With HSE06, we obtain for the (B_Mg + V_O) complex in cubic MgO (No. 225) (charge +2, spin 1/2, about Cs symmetry, nucleus: Mg with 5 O at 2.03 to 2.21 Å, 3.05 Å from the atom with the most spin, mean of 2 alike) (remark: the isotropic part lacks core polarization) a ²⁵Mg Fermi contact term a_iso of -17.6 MHz and a b(²⁵Mg) = (A∥ − a)/2 of -1.67 MHz.